Computed values

B2GP-PLYP-D3(BJ)//ωB97X-D3(BJ) gives the removal of one chlorine atom from an isolated TaFCl4 molecule to leave TaFCl3 (remark: not checked against measurements) a bond dissociation energy (BDE) at 0 K of 3.92 eV.

rev-vdW-DF2 gives the band of the wag of GeH2 bonded to two Si (mixed with the twist of GeH2 bonded to two Si; one mode per cell) at the reacting site before the step Cl* + H* → HCl(g) (with one atom from each of two neighbouring top atoms that aren't dimerised (GeH-Cl and GeH-H); each site atom also has an outer H) on Si(001)-(2×1):H surface (termination intact outside the sites involved) (computational cell 2.4 nm² in area) (remark: not checked against measurements) an IR intensity per cell from the dynamic dipole normal to the surface of 0.0 km/mol.

LAK on r²SCAN geometries gives a Ga atom (bonded to 4 O; 3.38 Å from the defect) at interstitial H (charge +1; as a hydroxyl; nearest metals Ga at 2.4 Å, Zn at 2.6 Å, Ga at 3.2 Å, In at 3.2 Å and Ga at 3.4 Å) in reduced-density amorphous InGaZnO4 (ρ = 4.75 g cm⁻³) (remark: such values missed their lab check; a learned potential made the glass; includes a lasting rearrangement of the glass) a C_Q(⁷¹Ga) of -17.4 MHz.

PW6B95-D3(BJ)//ωB97X-D3(BJ) gives the vapor-phase oxidative addition (OA) step Ru(CO)4 + SiH2Cl2 → Ru(SiH2Cl)Cl(CO)4 (remark: the same calculation in ωB97M-V missed its lab check on transition metals' reaction enthalpies) a ΔHr(T = 298 K) of -83.0 kJ/mol.

ωB97M-V/SMD//B3LYP-D4 with no outer waters predicts that [Bi(NH3)2(OH)(H2O)3]²⁺(aq) (roughly octahedral, singlet) has a net atomic charge of bismuth from intrinsic atomic orbitals of 1.72 e, a ⟨q_IAO(NH3)⟩ per ligand of 0.28 e, a mean IAO charge of the aqua ligands of 0.09 e, a sum of IAO atomic charges over the OH ligand of -0.57 e and a highest IAO charge on any H atom of 0.428 e.

r²SCAN+rVV10//rev-vdW-DF2 predicts that the reaction SiH3OCH3* → SiH2OCH3* + H* on Si-terminated NbSi2(10-12) (remark: the same calculation in rev-vdW-DF2 missed its lab check) has an activation barrier relative to the adsorbed reactant of 0.02 eV and an ETS relative to the gas-phase reactant of -1.25 eV.

DD-RSH-CAM gives P on Nb's site in B-Nb2O5 (C2/c) (remark: the carriers may be the host's own; a charge may not be stable) an ε(4+/2+) − Ev of 2.03 eV and an Ec − ε(4+/2+) of 2.94 eV.

r²SCAN+rVV10 predicts that a rearranged F-bearing amorphous HfO2 surface at an adsorbed HF coverage of 3.3 nm⁻² (periodic surface cell, 1.20 nm² in area) (remark: a rebuilt layer, which a real surface needn't reach; from a provisional projection; one patch of a glass that a learned potential made) has a back-bond strength as mean ICOHP before modification, O–Hf bonds that stay intact at surface O bonding to 1 added H of -4.22 eV and a mean ICOHP of remaining oxygen–hafnium back bonds after the modification at surface O attached to 1 added H of -3.68 eV.